Calculated properties

With r2SCAN+U, we obtain for RbFeOF2 [No. 8] a ρ of 4.76 g/cm3 and an energy above the convex hull of competing phases of 86 meV/atom.
Calculations on V5O11 [No. 5] with r2SCAN yield a ρ of 3.50 g/cm3, an energy above the convex hull of competing phases of 80 meV/atom, a cohesive energy of 5.91 eV atom⁻¹ and a DOS at E_F of 0.13 per eV per atom.